Q: What does isotropic Eliashberg theory in r2SCAN give for Ir3Si2 [P-3m1]?
A: The T_c obtained from the isotropic Eliashberg equations with the r²SCAN functional is 0.0 K.

Task: estimate the isotropic Eliashberg theory in r2SCAN result for ZrIrSi [Pnma].
Answer: T_c obtained from the isotropic Eliashberg equations with the r²SCAN functional 4.6 K
Experiment gives it a superconducting temperature of 2.04 K (C37 (Co2Si type)).

Q: What does isotropic Eliashberg theory in r2SCAN give for Ru3Pt [P-6m2]?
A: The T_c obtained from the isotropic Eliashberg equations with the r²SCAN functional is 0.4 K.

Task: estimate the isotropic Eliashberg theory in r2SCAN result for TaMoN [P4/nmm].
Answer: T_c obtained from the isotropic Eliashberg equations with the r²SCAN functional 0.5 K